Calculated properties

Crystal; Case; Functional; Remark; Result
thermal ALD of NiSi on Ni/Si-terminated NiSi(010) (axes b < a < c) from Ni(EtCp)2, then SiH2I2; doses: 10 Pa for 2 s then 100 Pa for 10 s, with 5 s purges; a mean-field microkinetic model on optB88-vdW//rev-vdW-DF2 (worse than guessing on published processes); "this model missed its lab check; growth from the precursor alone may be false; the model has no sink for the precursor's carbon, so any that stays limits growth; some by-products' volatility is assumed; no growth of NiSi; that may be false, as this functional puts deposition too far uphill"; "net Ni growth per cycle (100 °C) 0.037 atoms/nm²; net Si growth per cycle (100 °C) 0.037 atoms/nm²"
thermal ALD of Ni on Ni(111) from NiCp2, then O3, then H2; doses: 10 Pa for 2 s then 100 Pa for 10 s then 100 Pa for 10 s, with 5 s purges; a mean-field microkinetic model on rev-vdW-DF2 (worse than guessing on published processes); "this model missed its lab check; may miss an oxide, with no Hubbard U; the model has no sink for the precursor's carbon, so any that stays limits growth; self-limited growth; the cycles swing, perhaps falsely, and their mean is taken"; net Ni growth per cycle (100 °C) 2.5 atoms/nm²